Computed values

Task: estimate the r2SCAN+rVV10 result for Cs3AuTe (No. 11).
Answer: formation energy per atom -0.9 eV per atom

Task: estimate the r2SCAN+rVV10 result for Tl2TeSe2 (No. 15).
Answer: formation energy per atom -0.3 eV per atom

Q: What does DFT (r2SCAN) give for PdPtGe4 (No. 30)?
A: The formation energy per atom is -0.2 eV per atom.

Q: What does DFT (r2SCAN) give for Sc3Pd2Al (No. 123)?
A: The formation energy per atom is -0.8 eV per atom.

Task: estimate the DFT (r2SCAN) result for Na3CoO2 (No. 136).
Answer: formation energy per atom -1.3 eV per atom

Q: What does r2SCAN+rVV10 give for BaAg2GeTe3Se (No. 1)?
A: The formation energy per atom is -0.6 eV per atom.

Task: estimate the r2SCAN+rVV10 result for NH4BH4 (No. 28).
Answer: formation energy per atom -0.2 eV per atom

Task: estimate the DFT (r2SCAN) result for LiAcSi (No. 194).
Answer: formation energy per atom -0.6 eV per atom

Task: estimate the DFT (r2SCAN) result for Ba3LaV3O12 (No. 8).
Answer: formation energy per atom -3.1 eV per atom

Q: What does r2SCAN+U+rVV10 give for Cs2NaCrBr6 (No. 164)?
A: The formation energy per atom is -1.6 eV per atom.

Task: estimate the r2SCAN+rVV10 result for Ba2ZnBi3 (No. 25).
Answer: formation energy per atom -0.7 eV per atom

Task: estimate the DFT (r2SCAN) result for Sc6GeS4 (No. 63).
Answer: formation energy per atom -1.8 eV per atom